First-principles data

the Ni<sub>3</sub>Si<sub>4</sub> (010) surface (#12) (5.4 Å slab) was studied in GGA-PBEsol, where its specific surface energy equals 1.96 J m⁻².

the Sc<sub>2</sub>Rh<sub>6</sub>B (111) surface (#225) (4.6 Å slab) was studied in HSE (remark: doubtful: it includes the strain energy of another functional's geometry), where its specific surface energy equals 2.24 J m⁻².

the Rb<sub>2</sub>NaRhCl<sub>6</sub> (10-10) surface (#164) (12.0 Å slab) was studied in r²SCAN, where its specific surface energy equals 0.13 J m⁻².

Within HSE, the LuAg<sub>4</sub> (110) surface (#87) (9.4 Å slab) (remark: doubtful: it includes the strain energy of another functional's geometry) is found to have a specific surface energy of 1.14 J m⁻².

Within r2SCAN+SOC, the La<sub>2</sub>PtAl<sub>6</sub>Si<sub>4</sub> (10-11) surface (#166) (10.8 Å slab) (remark: doubtful: it includes the strain energy of another functional's geometry) is found to have a specific surface energy of 1.22 J m⁻².

The (11-20) surface of Ru2CoNi3 (P3m1) (3.9 Å film) was studied in GGA-PBEsol, where its specific surface energy equals 2.90 J m⁻².

Within r2SCAN+rVV10, the Pd<sub>5</sub>Ag<sub>2</sub> (001) surface (#15) (10.7 Å slab) is found to have a specific surface energy of 1.98 J m⁻².

Within r2SCAN+SOC, the CuTiGe (010) surface (#62) (7.6 Å slab) (remark: doubtful: it includes the strain energy of another functional's geometry) is found to have a specific surface energy of 1.90 J m⁻².

Within WC, the K<sub>2</sub>HfH<sub>6</sub> (10-10) surface (#189) (21.7 Å slab) (remark: doubtful: it includes the strain energy of another functional's geometry) is found to have a specific surface energy of 0.40 J m⁻².

Within vdW-DF3-opt1, the (100) surface of Ba2MgS2I2 (I4/mmm) (7.4 Å film) (remark: doubtful: it includes the strain energy of another functional's geometry) is found to have a specific surface energy of 0.58 J m⁻².

Within r²SCAN, the Fe<sub>2</sub>C (010) surface (#57) (7.3 Å slab) is found to have a specific surface energy of 2.80 J m⁻².

Within MEAM (force field), the MnFe<sub>5</sub>Co<sub>2</sub> (010) surface (#35) (9.9 Å slab) is found to have a specific surface energy of 2.17 J m⁻².